Simulation summary

| crystal | symmetry | method | formation energy [eV/atom] |
|---|---|---|---|
| monoclinic Co5 Mg1 O6 | Cm, No. 8 | DFT-PBE | -1.0 |